Calculated properties

Crystal & Symmetry & System & Functional & Result \\
\hline
La2Pd3AuAs4 & P-4m2 & neutral La vacancy, 30-atom cell & optPBE-vdW & DOS within ~0.4 eV of EF 0.411 states/eV per atom \\
hexagonal SnAt2 & P63mc & atomically thin sheet, 3 layers & LDA & conduction-band effective mass 0.16 m0 \\